Formula; Symmetry; Functional; Magnetization M [Bohr magnetons per atom]
rhombohedral thallium bismuth titanium oxide (TlBiTi2O6); R3m; r²SCAN; 0.0